DFT results

We ran DFT-r2SCAN on a small electron polaron in α-AgI3O8 and found that its stabilisation energy of the self-trapped state is 1.18 eV, its depth of the level below the bottom of the conduction band is 2.59 eV, its strain energy of the distorted lattice is 1.41 eV and its migration barrier is 0.72 eV.

We ran DFT-r2SCAN on a small electron polaron in magnesium tin nitride (MgSnN2) (space group Pna21) (remark: no self-trapped carrier was found) and found that its stabilisation energy of the self-trapped state is 0.00 eV.

We ran DFT-r2SCAN on a self-trapped hole polaron in calcium indium phosphide (CaIn2P2) (space group P63/mmc) (remark: no self-trapped carrier was found) and found that its stabilisation energy of the self-trapped state is 0.00 eV.

We ran r²SCAN+rVV10 on a small electron polaron in hafnium tetraiodide (HfI4) (space group C2/c) and found that its stabilisation energy of the self-trapped state is 0.15 eV, its depth of the level below the bottom of the conduction band is 0.62 eV and its strain energy of the distorted lattice is 0.47 eV.

When a small electron polaron in RbSbS2 (space group P-1) is calculated with r²SCAN+rVV10 (remark: the carrier may be free), the stabilisation energy of the self-trapped state is 0.44 eV, the depth of the level below the bottom of the conduction band is 1.17 eV and the strain energy of the distorted lattice is 0.73 eV.

We ran DFT-r2SCAN on a self-trapped hole polaron in RbNa2BO3 (space group Pmmn) and found that its stabilisation energy of the self-trapped state is 0.66 eV, its height of the level above the top of the valence band is 1.77 eV and its strain energy of the distorted lattice is 1.11 eV.

We ran DFT-r2SCAN on a small electron polaron in c-zirconium(IV) nitride (remark: no self-trapped carrier was found) and found that its stabilisation energy of the self-trapped state is 0.00 eV.

We ran DFT-r2SCAN on a self-trapped hole polaron in AgAlP2S6 (space group Fdd2) and found that its stabilisation energy of the self-trapped state is 0.26 eV, its height of the level above the top of the valence band is 0.78 eV and its strain energy of the distorted lattice is 0.52 eV.

We ran DFT-r2SCAN on a small electron polaron in kyanite-type Al2GeO5 (space group P-1) and found that its stabilisation energy of the self-trapped state is 0.25 eV, its depth of the level below the bottom of the conduction band is 2.01 eV, its strain energy of the distorted lattice is 1.76 eV and its migration barrier is 0.25 eV.

When a self-trapped hole polaron in barium platinum zirconium oxide (Ba2PtZrO6) (space group Fm-3m) is calculated with DFT-r2SCAN, the stabilisation energy of the self-trapped state is 0.27 eV, the height of the level above the top of the valence band is 0.93 eV and the strain energy of the distorted lattice is 0.66 eV.

We ran DFT-r2SCAN on a small electron polaron in strontium titanate (SrTiO3) (space group R-3c) (remark: By its imaginary polar vibration the perfect crystal would distort at 0 K, and these numbers are for the undistorted form; no self-trapped carrier was found) and found that its stabilisation energy of the self-trapped state is 0.00 eV.

When a self-trapped hole polaron in Bi2Se2S (space group Pnma) is calculated with r²SCAN+rVV10 (remark: no self-trapped carrier was found), the stabilisation energy of the self-trapped state is 0.00 eV.

We ran r²SCAN+rVV10 on a self-trapped hole in CaLaAgTe3 (space group P21/m) (remark: no self-trapped carrier was found) and found that its stabilisation energy of the self-trapped state is 0.00 eV.

When a small electron polaron in La2O2(O2) (space group C2/m) is calculated with DFT-r2SCAN, the stabilisation energy of the self-trapped state is 2.68 eV, the depth of the level below the bottom of the conduction band is 4.15 eV and the strain energy of the distorted lattice is 1.47 eV.

We ran DFT-r2SCAN on a self-trapped hole in AlGeP (space group P3m1) (remark: no self-trapped carrier was found) and found that its stabilisation energy of the self-trapped state is 0.00 eV.

When a small electron polaron in silver thiophosphate (Ag3PS4) (space group Pmn21) is calculated with DFT-r2SCAN (remark: no self-trapped carrier was found), the stabilisation energy of the self-trapped state is 0.00 eV.

When a self-trapped electron in RbNaS (space group P4/nmm) is calculated with r²SCAN+rVV10 (remark: no self-trapped carrier was found), the stabilisation energy of the self-trapped state is 0.00 eV.

When a self-trapped hole polaron in cadmium beryllium selenide (Cd3BeSe4) (space group P-43m) is calculated with r²SCAN+rVV10 (remark: no self-trapped carrier was found), the stabilisation energy of the self-trapped state is 0.00 eV.

When a self-trapped hole polaron in indium aluminum telluride (InAlTe3) (space group Cc) is calculated with r²SCAN+rVV10 (remark: no self-trapped carrier was found), the stabilisation energy of the self-trapped state is 0.00 eV.

When a small electron polaron in ordered Mg0.5Cd0.5Te (space group R3m) is calculated with r²SCAN+rVV10 (remark: no self-trapped carrier was found), the stabilisation energy of the self-trapped state is 0.00 eV.

When a small electron polaron in strontium magnesium sulfide (SrMg2S3) (space group P-3m1) is calculated with DFT-r2SCAN (remark: no self-trapped carrier was found), the stabilisation energy of the self-trapped state is 0.00 eV.

We ran DFT-r2SCAN on a self-trapped hole polaron in magnesium niobium oxide (Mg3Nb2O8) (space group Cmce) and found that its stabilisation energy of the self-trapped state is 0.57 eV, its height of the level above the top of the valence band is 1.71 eV and its strain energy of the distorted lattice is 1.14 eV.

We ran DFT-r2SCAN on a self-trapped hole polaron in barium strontium gold oxide (BaSr4Au2O8) (space group I4/mmm) and found that its stabilisation energy of the self-trapped state is 0.27 eV, its height of the level above the top of the valence band is 0.96 eV, its strain energy of the distorted lattice is 0.69 eV and its migration barrier is 0.10 eV.

When a self-trapped hole polaron in KNaNdTaO5 (space group P4/nmm) is calculated with DFT-r2SCAN, the stabilisation energy of the self-trapped state is 0.81 eV, the height of the level above the top of the valence band is 2.54 eV and the strain energy of the distorted lattice is 1.73 eV.

We ran DFT-r2SCAN on a small electron polaron in tantalum(V) nitride (Ta3N5) (space group Cmcm) (remark: no self-trapped carrier was found) and found that its stabilisation energy of the self-trapped state is 0.00 eV.

When a small electron polaron in arsenopyrite-type RuSbS is calculated with DFT-r2SCAN (remark: no self-trapped carrier was found), the stabilisation energy of the self-trapped state is 0.00 eV.

When a small electron polaron in xenotime yttrium phosphate (space group I41/amd) is calculated with DFT-r2SCAN, the stabilisation energy of the self-trapped state is 0.53 eV, the depth of the level below the bottom of the conduction band is 1.33 eV, the strain energy of the distorted lattice is 0.80 eV and the migration barrier is 0.14 eV.

We ran DFT-r2SCAN on a self-trapped hole polaron in copper selenophosphate (Cu3PSe4) (space group I-42m) (remark: no self-trapped carrier was found) and found that its stabilisation energy of the self-trapped state is 0.00 eV.

We ran r²SCAN+rVV10 on a small electron polaron in Tl2SiS3 (space group P-1) (remark: no self-trapped carrier was found) and found that its stabilisation energy of the self-trapped state is 0.00 eV.

When a self-trapped hole polaron in Sn2(SO4)3 (space group P-1) is calculated with r²SCAN+rVV10, the stabilisation energy of the self-trapped state is 1.07 eV, the height of the level above the top of the valence band is 2.51 eV, the strain energy of the distorted lattice is 1.44 eV and the migration barrier is 0.48 eV.

When a small electron polaron in rhombohedral bismuth triiodide is calculated with r²SCAN+rVV10, the stabilisation energy of the self-trapped state is 0.33 eV, the depth of the level below the bottom of the conduction band is 1.02 eV, the strain energy of the distorted lattice is 0.69 eV and the migration barrier is 0.09 eV.

We ran DFT-r2SCAN on a self-trapped hole polaron in β-potassium carbonate and found that its stabilisation energy of the self-trapped state is 0.92 eV, its height of the level above the top of the valence band is 2.02 eV, its strain energy of the distorted lattice is 1.10 eV and its migration barrier is 0.27 eV.